Simulation summary

| compound | symmetry | case | method | m$_e$* [m_e] |
|---|---|---|---|---|
| Y$_2$GeO$_5$ | C2/c | +2.4% biaxial strain in the (100) plane | GGA-PBEsol | 0.46 |
| Ge$_2$STe | Pm | +0.8% biaxial strain in the (100) plane | GGA-PBE | 0.27 |